First-principles data

Compound  Space group  Case  Method  Remark  Result
W2Pt4Ni3  C2/m  -  rVV10  doubtful: it includes the strain energy of another functional's geometry  E$_{form}$ -0.20 eV atom⁻¹
FeRhNi6  P-6m2  neutral Rh-on-Ni antisite (site 2 of 2), 24-atom cell, from the pure elements  DFT (r2SCAN)  -  E$_{f}$ 0.10 eV
Re3P4  P-1  -  DFT (r2SCAN)  -  lattice parameter along the a axis 3.032 Å; unit-cell edge length b 6.039 Å; unit cell dimension c 6.279 Å
CaAl2Se4  I422  (100) surface, 7.4 Å film  HISS  -  valence band maximum below the vacuum level 7.21 eV
WTi$_{4}$  #11  (001) surface, film thickness 20.7 Å  DFT (r2SCAN)  -  workfunction 3.37 eV
Heusler InNi$_{2}$U  -  $\mathrm{La_{U}}$ center, 1-in-8 replacement  DFT-PBEsol  -  lattice parameter along the a axis 6.425 Å; mean distance between the dopant and its 8 nearest neighbours 2.962 Å; ΔV/V (per-atom volumes) 2.272 %
ordered In$_{0.75}$Al$_{0.25}$As$_{0.5}$Sb$_{0.5}$  #8  -  DFT (r2SCAN)  -  lattice parameter along the a axis 28.83 Å; unit-cell edge length b 4.412 Å; unit cell dimension c 7.636 Å
MnNaSi$_{2}$O$_{6}$  #15  (001) surface, film thickness 10.4 Å  r2SCAN+rVV10  -  workfunction 6.47 eV
GaMg$_{3}$Ca$_{2}$  #166  neutral $\mathrm{V_{Mg}}$ center, 24 atoms per supercell  DFT-PBEsol  -  mean density of states in a window of roughly ±0.4 eV centred on E$_{F}$ 0.647 states/eV per atom
Pt$_{2}$Sc$_{3}$  #164  (10$\bar{1}$0) surface, film thickness 15.7 Å  SCAN+rVV10  doubtful: it includes the strain energy of another functional's geometry  surface formation energy 2.06 J/m2
NiCoTe$_{4}$  #12  (010) surface, film thickness 7.7 Å  AM05  -  workfunction 4.56 eV
Y$_{3}$AsS$_{2}$  #164  -  hybrid DFT (HSE06)  -  mean density of states in a window of roughly ±0.2 eV centred on E$_{F}$ 0.302 states/eV per atom